tantalum tungsten molybdenum phosphide TaWMo<sub>2</sub>P<sub>4</sub> [P3m1, #156] by r²SCAN+rVV10 -> electronic density of states near the Fermi level (within about 0.2 eV) 0.771 states/eV per atom